{"formula": "Hg2 I1 P1", "sg": "R3m, rhombohedral", "case": "uniaxially strained by +2.4% along [112̄0], zero transverse strain", "xc": "PBE+D3(BJ)", "mean distance to the nearest neighbour [Å]": 2.616, "shortest distance from Hg to its first shell of neighbours [Å]": 2.445, "longest distance from Hg to its first shell of neighbours [Å]": 2.568}
{"formula": "Mg1 Se1 Te1 Zn1", "sg": "Pmm2, orthorhombic", "case": "+1.5% biaxial strain in (001), no Poisson relaxation", "xc": "PBEsol", "mean distance to the nearest neighbour [Å]": 2.571, "shortest distance from Se to its first shell of neighbours [Å]": 2.525, "longest distance from Se to its first shell of neighbours [Å]": 2.604}
{"formula": "Bi1 Sb1 Se1 Te2", "case": "ultrathin sheet, both in-plane lattice constants changed by +3%", "xc": "PBEsol", "mean distance to the nearest neighbour [Å]": 3.024, "height between the outermost atoms [Å]": 6.886, "shortest distance from Te to its first shell of neighbours [Å]": 3.003, "longest distance from Te to its first shell of neighbours [Å]": 3.047}
{"formula": "γ-Nb₄N₃", "case": "+3% biaxial strain in (001), no Poisson relaxation", "xc": "PBEsol", "mean distance to the nearest neighbour [Å]": 2.151, "shortest distance from Nb to its first shell of neighbours [Å]": 2.143, "longest distance from Nb to its first shell of neighbours [Å]": 2.242}
{"formula": "rock-salt InN", "sg": "Fm3̄m, cubic", "case": "at the lattice parameters of ScN", "xc": "PBEsol", "mean distance to the nearest neighbour [Å]": 2.236, "mean distance from the In site to its 6 nearest neighbours [Å]": 2.236}
{"formula": "SnSb2S2Te2", "case": "sheet, +0.5% biaxial strain in its plane", "xc": "PBEsol", "mean distance to the nearest neighbour [Å]": 2.861, "height between the outermost atoms [Å]": 9.975, "shortest distance from Te to its first shell of neighbours [Å]": 2.910, "longest distance from Te to its first shell of neighbours [Å]": 2.956}
{"formula": "C1 Ge7 Si8", "sg": "F4̄3m, cubic", "case": "+2% biaxial strain in (001), no Poisson relaxation", "xc": "PBEsol", "mean distance to the nearest neighbour [Å]": 2.290, "shortest distance from Ge to its first shell of neighbours [Å]": 2.374, "longest distance from Ge to its first shell of neighbours [Å]": 2.479}
{"formula": "Te2 V1", "case": "ultrathin sheet", "xc": "PBEsol", "mean distance to the nearest neighbour [Å]": 2.680, "height between the outermost atoms [Å]": 3.499, "lattice constant a [Å]": 3.516, "mean distance from the V site to its 6 nearest neighbours [Å]": 2.680}